r²SCAN shifted to the HSE06 gap run on monoclinic Nb3In2Cl9 [C2/m, No. 12] finished: refractive index at 589 nm (along b) = 2.15, refractive index at 589 nm (at 55° from a) = 2.18, refractive index at 589 nm (at 29° from c) = 2.26
r²SCAN+rVV10 run on rhombohedral Sc7CoI12 [R-3, No. 148] finished: bulk modulus = 23 GPa
r²SCAN+U run on rhombohedral CrGaF6 [R-3, No. 148] finished: other spins edge below the valence band top = 2.14 eV, other spins edge above the conduction band bottom = 0.94 eV
DFT (r2SCAN) run on ZrRhSn [P-62c] finished: states at the Fermi level = 0.40 per eV per atom